MS-PBEl gives a (001) slab of MgAg8In2 (C2/m, monoclinic) (12.6 Å film) (remark: doubtful: it includes the strain energy of another functional's geometry) a surface energy σ of 0.8 J/m². r²SCAN predicts that a (100) slab of ordered InSe0.5S0.5 (P2/m, monoclinic) (9.3 Å film) (remark: doubtful: it includes the strain energy of another functional's geometry) has a surface energy σ of 0.5 J/m². SevenNet-l3i5 (machine-learned potential) predicts that a neutral vacant ruthenium site (Va_Ru) in Ti3RuCu2 (P4/mmm, tetragonal) (24-atom cell, from the pure elements) has an E_form of 2.8 eV. PBEsol predicts that Mn2FePtPd8 (Cm, monoclinic) has a magnetic moment of 1.1 μB per atom. r²SCAN+rVV10 gives a (100) slab of SrCaNb2O6 (I-42m, tetragonal) (8.4 Å film) a DOS within ~0.2 eV of EF of 0.408 states/eV per atom. HSE06 predicts that Ba8Cu5AuZn2 (Fmm2, orthorhombic) has a calculated band-gap energy of 0.0 eV. PBEsol gives a calcium-on-zirconium substitution (Ca_Zr) in ferroelectric orthorhombic zirconia (12.5% Ca) a net spin magnetisation per cell of 2 Bohr magnetons and a maximum site-projected spin moment of 0.368 Bohr magnetons. PBEsol predicts that CuSn4 (P4/nbm, tetragonal) has a DOS within ~0.2 eV of EF of 0.423 states/eV per atom. PBEsol gives a neutral vacant germanium site (Va_Ge) in Co2Al2Ge (P-3m1, trigonal) (30-atom cell) a mean radial displacement of the defect's first coordination shell (positive outward) of -0.032 Å and a largest displacement of a host atom of 0.037 Å. PBEsol gives a chromium-on-aluminum substitution (Cr_Al) in zinc aluminate spinel (Fd-3m, cubic) (1 in 8) an energy of substitution of 2.9 eV. r²SCAN predicts that a (11-20) slab of Mg2Cd3S3Te2 (R3m, rhombohedral) (4.3 Å film) has an electron affinity of 3.3 eV. MACE-MPA-0 (machine-learned potential) gives a magnesium-on-indium substitution (Mg_In) in HfPd2In (P4/mmm, tetragonal) (under +1.6% of biaxial strain in the (001) plane (on the ordered crystal's own axes), 1 in 8) an energy of substitution of -0.2 eV. HSE06 predicts that the (110) surface of ZrPd2Ag (P4/mmm) (9.7 Å film) (remark: doubtful: it includes the strain energy of another functional's geometry) has a surface energy σ of 1.3 J/m². r²SCAN gives Ag substituting for Pd in VPd3 (P63/mmc) (1 in 18) a DOS within ~0.4 eV of EF of 0.755 states/eV per atom, a spin polarization around the Fermi energy of 55.46 %, a net spin magnetisation per cell of 8.794 Bohr magnetons and a maximum site-projected spin moment of 1.559 Bohr magnetons. PBEsol+D3 predicts that a (11-20) slab of Cd2ZnSe3 (P3m1, trigonal) (10.5 Å film) has an electron affinity of 4.4 eV. When undoped YVO4 (I41/amd) is measured, the band gap is 3.5 eV (host of activated phosphor). DD-r²SCANH gives a scandium-on-vanadium substitution (Sc_V) in wakefieldite (yttrium orthovanadate) (1 in 6) a calculated widest band gap in the vicinity of the Fermi level of 2.986 eV, a calculated E_LUMO − E_HOMO of 0.000 eV, a net spin magnetisation per cell of 2 Bohr magnetons and a maximum site-projected spin moment of 0.454 Bohr magnetons.